1. Si(OCH₃)₄ + HCOOH → Si(OCH₃)₃(OCHO) + CH₃OH (gas-phase protonolysis): transition-state theory with Eckart tunneling on ωB97M-V//ωB97X-D3(BJ) (remark: this method missed its lab check on rates) log10 of the per-collision reaction probability at 100 °C in the high-pressure limit -12.1, log10 of the per-collision reaction probability at 200 °C in the high-pressure limit -10.9, log10 of the per-collision reaction probability at 300 °C in the high-pressure limit -10.1, log10 of the per-collision reaction probability at 400 °C in the high-pressure limit -9.5
2. gas-phase protolysis SiH3N(CH3)2 + (CH3)3CNH2 → SiH2(N(CH3)2)(NHC(CH3)3) + H2: transition-state theory with Eckart tunneling on ωB97M-V//ωB97X-D3(BJ) (remark: this method missed its lab check on rates) log10 of the per-collision reaction probability at 100 °C in the high-pressure limit -25.1, log10 of the per-collision reaction probability at 200 °C in the high-pressure limit -21.5, log10 of the per-collision reaction probability at 300 °C in the high-pressure limit -19.0, log10 of the per-collision reaction probability at 400 °C in the high-pressure limit -17.2
3. the gas-phase protolysis SnCl3F + HF → SnCl2F2 + HCl: transition-state theory with Eckart tunneling on ωB97M-V//ωB97X-D3(BJ) (remark: this method missed its lab check on rates) log10 of the per-collision reaction probability at 100 °C in the high-pressure limit -11.7, log10 of the per-collision reaction probability at 200 °C in the high-pressure limit -10.1, log10 of the per-collision reaction probability at 300 °C in the high-pressure limit -9.0, log10 of the per-collision reaction probability at 400 °C in the high-pressure limit -8.3
4. vapor-phase conversion of WBr₅ and SiH₂Cl₂ into WBr₄Cl and SiH₂BrCl by exchange of ligands: transition-state theory with Eckart tunneling on ωB97M-V//ωB97X-D3(BJ) (remark: not checked against measurements; strong spin-orbit coupling is left out) log10 of the per-collision reaction probability at 100 °C in the high-pressure limit -15.6, log10 of the per-collision reaction probability at 200 °C in the high-pressure limit -13.6, log10 of the per-collision reaction probability at 300 °C in the high-pressure limit -12.3, log10 of the per-collision reaction probability at 400 °C in the high-pressure limit -11.4
5. WH₂(O)Cl₂ + H₂ → WH₃(O)Cl + HCl (gas-phase protonolysis): transition-state theory with Eckart tunneling on ωB97M-V//ωB97X-D3(BJ) (ωB97X-V for some structures) (remark: this method missed its lab check on rates) log10 of the per-collision reaction probability at 100 °C in the high-pressure limit -18.9, log10 of the per-collision reaction probability at 200 °C in the high-pressure limit -15.6, log10 of the per-collision reaction probability at 300 °C in the high-pressure limit -13.5, log10 of the per-collision reaction probability at 400 °C in the high-pressure limit -12.0
6. the gas-phase ligand exchange SiH(N(CH3)2)3 + Si2H6 → SiH2(N(CH3)2)2 + CH3N(CH3)SiH2SiH3: transition-state theory with Eckart tunneling on ωB97M-V//ωB97X-D3(BJ) (remark: not checked against measurements) log10 of the per-collision reaction probability at 100 °C in the high-pressure limit -19.8, log10 of the per-collision reaction probability at 200 °C in the high-pressure limit -17.0, log10 of the per-collision reaction probability at 300 °C in the high-pressure limit -15.1, log10 of the per-collision reaction probability at 400 °C in the high-pressure limit -13.8
7. gas-phase reaction MoH2Cp2 + SiCl(OSiH3)3 → MoH2CpCl + Si(OSiH3)3(cyclo[CHCHCHCHCH]), second reactant: a molecular model of a chloride; surface modeled: silica: transition-state theory with Eckart tunneling on ωB97M-V//ωB97X-D3(BJ) (remark: not checked against measurements) log10 of the per-collision reaction probability at 100 °C in the high-pressure limit -35.0, log10 of the per-collision reaction probability at 200 °C in the high-pressure limit -29.2, log10 of the per-collision reaction probability at 300 °C in the high-pressure limit -25.5, log10 of the per-collision reaction probability at 400 °C in the high-pressure limit -22.8
8. the gas-phase silylation Cu(acac)2 + SiHCl3 → Cu(SiCl3)(acac) + Hacac, Hacac: acetylacetone (enol), acac: acetylacetonate: transition-state theory with Eckart tunneling on ωB97M-V//ωB97X-D3(BJ) (remark: not checked against measurements) log10 of the per-collision reaction probability at 100 °C in the high-pressure limit -23.6, log10 of the per-collision reaction probability at 200 °C in the high-pressure limit -19.8, log10 of the per-collision reaction probability at 300 °C in the high-pressure limit -17.3, log10 of the per-collision reaction probability at 400 °C in the high-pressure limit -15.6
9. TiBr₂Cl₂ + HCl → TiBrCl₃ + HBr (gas-phase protonolysis): transition-state theory with Eckart tunneling on ωB97M-V//ωB97X-D3(BJ) (remark: this method missed its lab check on rates) log10 of the per-collision reaction probability at 100 °C in the high-pressure limit -12.4, log10 of the per-collision reaction probability at 200 °C in the high-pressure limit -10.6, log10 of the per-collision reaction probability at 300 °C in the high-pressure limit -9.3, log10 of the per-collision reaction probability at 400 °C in the high-pressure limit -8.4
10. gas-phase oxidative addition of SiH₂Cl₂ to Ir(Me-amd)(CO)₂, giving Ir(Me-amd)(SiH₂Cl)Cl(CO)₂, Me-amd: N,N'-dimethylacetamidinate: transition-state theory with Eckart tunneling on ωB97M-V//ωB97X-D3(BJ) (remark: this method missed its lab check on rates; may be far slower at low pressure) log10 of the per-collision reaction probability at 100 °C in the high-pressure limit -16.2, log10 of the per-collision reaction probability at 200 °C in the high-pressure limit -14.2, log10 of the per-collision reaction probability at 300 °C in the high-pressure limit -12.8, log10 of the per-collision reaction probability at 400 °C in the high-pressure limit -11.8
11. gas-phase reaction MoO2(acac)2 + cyclo[NHSiH2NHSiH2] → MoO(cyclo[NSiH2NHSiH2])(acac)2(OH), second reactant: a molecular model of a silazane ring of two Si; surface modeled: silicon nitride; acac: acetylacetonate: transition-state theory with Eckart tunneling on ωB97M-V//ωB97X-D3(BJ) (remark: not checked against measurements; a structure keeps a stray imaginary mode) log10 of the per-collision reaction probability at 100 °C in the high-pressure limit -23.8, log10 of the per-collision reaction probability at 200 °C in the high-pressure limit -20.4, log10 of the per-collision reaction probability at 300 °C in the high-pressure limit -18.1, log10 of the per-collision reaction probability at 400 °C in the high-pressure limit -16.5
12. vapor-phase conversion of ReF₆ to Re(CH₃N(CH₃)NH)F₅ by protonolysis with (CH₃)₂NNH₂ (byproduct HF): transition-state theory with Eckart tunneling on ωB97M-V//ωB97X-D3(BJ) (remark: this method missed its lab check on rates; overstated, as the saddle lies below the reactants; strong spin-orbit coupling is left out) log10 of the per-collision reaction probability at 100 °C in the high-pressure limit -4.2, log10 of the per-collision reaction probability at 200 °C in the high-pressure limit -4.8, log10 of the per-collision reaction probability at 300 °C in the high-pressure limit -5.1, log10 of the per-collision reaction probability at 400 °C in the high-pressure limit -5.3